DFT results

| Compound | Symmetry | Case | measured | Method | Remark | Result |
|---|---|---|---|---|---|---|
| orthorhombic Al3AsSb2 | Imm2, orthorhombic | - | - | DFT (r2SCAN) | - | V/N 27.2 Å^3/atom |
| antimony(III) selenide (Sb2Se3) | - | nanosheet | - | HSE03 | - | E_vac − E_CBM 4.41 eV |
| orthorhombic ordered Zr0.25Hf0.75Si | Cmc21, orthorhombic | ordered Cmc21 structure with 50% unlike-atom pairs | - | DFT (LDA) | doubtful: it includes the strain energy of another functional's geometry | ΔE relative to the Cmc21 ordered structure (40% unlike pairs) 0.293 meV atom⁻¹ |
| monoclinic IrNiCl6 | C2, monoclinic | under uniaxial strain of -3% in the [100] direction | - | PBE+D3(BJ) | - | V/N 21.2 Å^3/atom |
| orthorhombic AlInPAs | Pmm2, orthorhombic | ε_biax = +0.75% in the (001) plane | - | PW91 | - | ΔE vs. the undeformed cell 0.732 meV atom⁻¹; mean in-plane stress (negative in compression) 0.709 GPa |
| hexagonal YLaH6O6 | P-6, hexagonal | - | - | DFT (PBE) | - | m_e* 0.57 m₀ |
| hexagonal AlTa8TiC6 | P-6m2, hexagonal | ε_biax = +2.4% in the (0001) plane | - | MACE-MPA-0 (machine-learned potential) | - | ΔE vs. the undeformed cell 21.97 meV atom⁻¹; mean in-plane stress (negative in compression) 10.98 GPa |
| Ni2Si | Fm-3m | - | Ni2Si (Pnma): band gap 0 eV (metallic, no gap) | DFT (PBE) | - | calculated electronic band gap 0.00 eV |